First-principles data

| Compound | Space group | Case | Functional | Remark | Energy relative to the Pmm2 structure [meV/atom] |
|---|---|---|---|---|---|
| 2H-SiGe | - | - | WC | doubtful: it includes the strain energy of another functional's geometry | 20.82 |
| Pb4SSe3 | #25 | initial structure: Pm | GFN1-xTB (tight binding) | - | 0.00 |
| Pb2ZrTiO6 | #160 | - | RPBE | - | 15.24 |
| Ta2O5 | Pbam | - | PBE | - | 12.80 |
| BaSrZr2O6 | #123 | - | PBEsol | doubtful: it includes the strain energy of another functional's geometry | 0.55 |
| K2TaNbS6 | #225 | - | PBEsol | doubtful: it includes the strain energy of another functional's geometry | -16.66 |
| MoRe3 | I4/mmm | - | MACE-MPA-0 (machine-learned potential) | - | 19.96 |
| Sr2ZrTiO6 | #99 | - | PBE | - | 4.60 |